Calculated properties

We ran optB88-vdW//rev-vdW-DF2 on the Langmuir–Hinshelwood step cyclo[C(CCH3)CHCH(O)CHCH](a) + O(a) → cyclo[C(CCH2)CHCH(O)CHCH](a) + OH(a) over Ru(10-11) (remark: the same calculation in rev-vdW-DF2 missed its lab check) and found that its activation barrier from the separately adsorbed reactants is 1.40 eV.
When the reaction Al(CH3)2* + MoO2Br2* → Al(CH3)2Br* + MoO2Br* on Mo(110) is calculated with optB88-vdW//rev-vdW-DF2 (remark: the same calculation in rev-vdW-DF2 missed its lab check; only an estimate, as no saddle converged; a reactant or product has no intact minimum), the activation barrier from the separately adsorbed reactants is 0.30 eV.